Crystal, Space group, System, Functional, Result
CrO2Sc, "P2/c, no. 13", -, DFT-r2SCAN, E_f -2.73 eV per atom
Be4Si3CN8, P1, -, DFT-r2SCAN, computed band gap 5.38 eV
NiO3SrZn, "C2/m, no. 12", -, r²SCAN+U, average volume per atom 11.8 Å³/atom
AlCr2Ru3, "P-3m1, no. 164", (21-32) face, DFT-r2SCAN, surface energy σ 2.72 J/m²
Cu2O4PbPt, "I4mm, no. 107", -, r²SCAN+U, crystal density 6.96 g cm⁻³; signed distance to the hull of all other phases (positive above) 249 meV atom⁻¹
As4La3Li3, "I-43d, no. 220", -, DFT-r2SCAN, crystal density 5.63 g cm⁻³; signed distance to the hull of all other phases (positive above) 274 meV atom⁻¹; E_coh per atom 3.97 eV per atom
CCo9F9Mg3NO39Si16, "P1, no. 1", -, r²SCAN+U+rVV10, average volume per atom 11.8 Å³/atom
Mg11Mn7O24V6, "P-4m2, no. 115", -, r²SCAN+U, crystal density 4.63 g cm⁻³; signed distance to the hull of all other phases (positive above) 52 meV atom⁻¹
FeMg6Ru3, "R32, no. 155", "double counting: fixed, bands: pbesol, kelvin: 600", PBEsol+DMFT at 600 K with a fixed double counting, "minimum of the magnetic-ion character at the VBM and at the CBM (DMFT, 0 if gapless or if the gap is set by a wide band) 0.00 %"
Mg3Mn2O5, "R-3m, no. 166", -, r²SCAN+U, computed band gap 3.03 eV
O4Sr2, "Cmcm, no. 63", -, DFT-r2SCAN, magnetic moment 0.00 μB/atom
RuV2O5, P-1, -, r²SCAN+U, computed E_g^dir 0.21 eV
NSc3Zr, "P63/mmc, no. 194", -, DFT-r2SCAN, average volume per atom 19.1 Å³/atom
CaFeSn(PO4)3, R3c, -, r²SCAN+U, spin-spiral energy gain over the lowest collinear state 0.0 meV per magnetic atom; fraction of the spin-twist energy cost canceled by competing exchange interactions 0.00 %; angular deviation δθ from collinearity for the nearest twisted spin pair in the magnetic spiral 0.00 deg; twist rate of the spin spiral 0 ° per nm
Bi2IrO7, "P-1, no. 2", -, r²SCAN+rVV10, computed band gap 0.00 eV
ZrN2O5, P-1, -, HSE06+D3, computed band gap 4.51 eV
LiLa4MoTc2O12, P-1, (112) surface, DFT-r2SCAN, E_vac − E_VBM 3.69 eV
BaCaIrO6Ra, "F-43m, no. 216", -, DFT-r2SCAN, E_f -2.37 eV per atom
Ge4Mn4ThY, "P4/mmm, no. 123", -, DFT-r2SCAN, average volume per atom 18.5 Å³/atom
Fe2NiPt, "P4/mmm, no. 123", (1 0 2) face, DFT-r2SCAN, surface energy σ 1.95 J/m²
gold monosulfide (AuS), "C2/m, no. 12", spin-restricted, r²SCAN+rVV10, E_f -0.08 eV per atom
Cu2O6Ru, "P-1, no. 2", -, DFT-r2SCAN, computed band gap 0.12 eV
MoV, "Pm-3m, no. 221", (1 1 1) face, DFT-PBEsol, surface energy σ 3.35 J/m²
Fe4Mn3Pd, "Fmmm, no. 69", -, DFT-r2SCAN, crystal density 7.66 g cm⁻³; signed distance to the hull of all other phases (positive above) 197 meV atom⁻¹; E_coh per atom 3.99 eV per atom; density of states at the Fermi level 0.58 per eV per atom